Cr5PdGa6 (Immm); r²SCAN; theoretical density 7.37 g/cm3; decomposition energy ΔE_d (compound minus competing phases) 38 meV per atom; E_coh 3.39 eV/atom; density of states at the Fermi level 0.33 per eV per atom
(1 2 1) Ag2InGaSe4 surface (I-4); r²SCAN+rVV10; surface energy per unit area 0.58 J/m²
HoRuB2 (Pnma); PBEsol+DMFT at 600 K with a fixed double counting (remark: 4f levels left out); share of the density of states projected onto magnetic ions at the poorer gap edge in dynamical mean-field theory (0 if there is no gap or a wide band sets it) 0.00 %
In2SiO3 (P-1); r²SCAN; magnetic moment per atom 0.00 Bohr magnetons per atom
MoNi4P (C2/m); r²SCAN; average volume per atom 11.4 Å3/atom
Co3Ir (P6_3/mmc), reaction: uptake_S; the RPA on a reaction (on r²SCAN's orbitals); energy released on reaction with solid S (RPA) 0.86 eV per S atom
CoRhBi (F-43m); r²SCAN+rVV10; theoretical density 11.49 g/cm3; decomposition energy ΔE_d (compound minus competing phases) 449 meV per atom; E_coh 4.14 eV/atom; density of states at the Fermi level 1.10 per eV per atom
Sc2Si5Sb3 (P3m1); r²SCAN+rVV10; magnetic moment per atom 0.00 Bohr magnetons per atom
Ba2MoN2 (C2/m); r²SCAN; theoretical density 5.53 g/cm3; decomposition energy ΔE_d (compound minus competing phases) 169 meV per atom; E_coh 4.55 eV/atom
(0 0 1) NaAgMoO4 surface (Imma), different surface termination; r²SCAN (remark: may be polar); surface energy per unit area 0.93 J/m²
Ag3Cl2F (I4/mmm); r²SCAN; average volume per atom 19.3 Å3/atom
MnZrO3 (R3c); r²SCAN; shear modulus of elasticity 73 GPa; modulus of elasticity in tension 193 GPa
Cu5Te2F (P-1); r²SCAN+rVV10; average volume per atom 17.2 Å3/atom
Ag4WO5 (I4); HSE06; magnetic moment per atom 0.00 Bohr magnetons per atom
chalcopyrite zinc germanium phosphide; HSE06; computed band gap E_g 1.89 eV; vs experimental value: band gap 2.2 eV (chalcopyrite, 0 K, direct)
NaSrP (P4/nmm); the relaxation of a second structure type (r²SCAN); ΔE_g^DFT (initial phase → half-Heusler) 0.54 eV; relative change in volume on going to the half-Heusler phase 13.6 %
wurtsalt ZnZrN2; AFQMC on cohesion (with the RPA's size correction); AFQMC atomization energy per atom 5.44 eV/atom; correlation fraction of the cohesive energy (E_coh^corr/E_coh) 44 %
La21Fe8C12Sb7 (Fm-3m); r²SCAN; E_form -0.67 eV/atom
MgZn2GaN3 (P6_3mc); r²SCAN; theoretical density 5.40 g/cm3; decomposition energy ΔE_d (compound minus competing phases) 41 meV per atom; E_coh 3.52 eV/atom
YRhZnSi (Pna2_1); r²SCAN; computed band gap E_g 0.00 eV
(1 1 2) Mn4Rh2IrPt surface (I4/mmm); r²SCAN; work function φ 4.31 eV
NiCr2ZrO6 (R-3); r²SCAN+U; theoretical density 5.49 g/cm3; decomposition energy ΔE_d (compound minus competing phases) 67 meV per atom
Y2PtGeRu2O12 (P312); r²SCAN+rVV10; theoretical density 6.43 g/cm3; decomposition energy ΔE_d (compound minus competing phases) 34 meV per atom; E_coh 5.67 eV/atom
Y6Mn3Ni7Ga2 (C2/m); r²SCAN; average volume per atom 16.7 Å3/atom